Computed values

| Crystal | Space group | Method | ΔH_mix relative to In5Sb3S3 (Pmm2) and In5P3S3 (Pmm2) [meV per atom] |
|---|---|---|---|
| In5SbP2S3 | Pmm2 | PBEsol | 12.74 |